DFT results

[HISS+SOC] NiAuIn in Imma, under uniaxial strain of +3% in the [010] direction, other dimensions fixed: theoretical band gap = 0.00 eV
[DFT-PBEsol] CsAgMgTe₂ in I4̄m2, +3% [100] uniaxial strain: theoretical band gap = 1.55 eV
[GW (G₀W₀@HSE06)] BSe (boron monoselenide) in P3̄m1: theoretical band gap = 3.27 eV
[DFT-HSE06] BaSrZnAg in F-43m: theoretical band gap = 0.00 eV
[DFT-HSE06] ordered Mg₀.₄Zn₀.₆O in Cm, lattice fixed to that of Cd₂Zn₃O₅: theoretical band gap = 2.86 eV; vs measured: Mg0.4Zn0.6O (alloy, wurtzite, P63mc): optical gap 4.35 eV (film, 298 K, approximate, excitonic absorption edge, barrier layers, optical transmittance)
[rev-vdW-DF2] TiNbAu in P4/nmm: theoretical band gap = 0.00 eV
[HSE06+D3(BJ)] SnPtS2Se2 in P-3m1, +2% biaxial strain in the (0001) plane: theoretical band gap = 0.29 eV
[DFT-HSE06] hexagonal boron nitride, +2.4% [11̄00] uniaxial strain: theoretical band gap = 5.31 eV; vs measured: unstrained BN (hexagonal, P63/mmc): band gap 6.4 eV (approximate)